Calculated properties

Si on Ni sites at the coincidence-matched interface of N-terminated wurtzite AlN(0001̄) with NiAl(110), lowest-energy site, one solute atom per 0.93 nm², 8:11 surface unit cell match, twist angle 12.4°, AlN strain 3.7% and -2.7%
functional: r2SCAN
remark: an idealized interface, with no sites tried inside the AlN
shortest Si-Ni distance from the solute: 2.29 Å
shortest Si-Al distance from the solute: 2.66 Å
Bader charge of the Si solute: -0.01 e
Voronoi volume of the Si solute: 11.5 Å³